According to r²SCAN, KCaVO4 in Cmcm has a theoretical least direct gap of 4.08 eV. At the r2SCAN+rVV10 level, tetragonal Cd2KRb2Cl7 in I4/mmm, No. 139 shows a theoretical least direct gap of 3.79 eV. According to r²SCAN, CsLiCdP2O7 in Pmc21 has a theoretical least direct gap of 4.52 eV. At the HSE06 level, PdC4N2H6Br2 in P21/c shows a theoretical least direct gap of 3.62 eV and a theoretical band gap with spin-orbit coupling of 3.55 eV.